First-principles data

- rutile ZnF2 (space group P4_2/mnm, #136), +1.6% biaxial strain parallel to (001): DFT (LDA) me* 0.43 m_e
- Sn3ZrC4 (space group P-43m, #215): RPBE me* 0.39 m_e